Simulation summary

| Formula | System | Functional | Remark | Result |
|---|---|---|---|---|
| amorphous In2O3 | In atom (bonded to 6 O at 2.15 to 2.42 Å), defect-free, quenched sample 4 | LAK on r2SCAN geometries | such values missed their lab check, which had only other elements; a learned potential made the glass | ¹¹⁵In C_Q 120 MHz |
| interstitial N at the coincidence interface of B20 CoSi(001) with Ta-terminated WC-type TaN(0001) | 1 solute per 1.54 nm², 8:21 surface unit cell match, twist angle 0°, TaN strain -0.5% and -1.5% | r2SCAN meta-GGA | not checked against measurements; an idealized interface, with no sites tried inside the TaN; the host has moments that may be an artifact; the interface was relaxed in a higher electronic state; the conductor would break within itself first | free-surface segregation energy from an interstitial site in bulk CoSi (negative if bound), solute on the CoSi fracture surface -3.18 eV |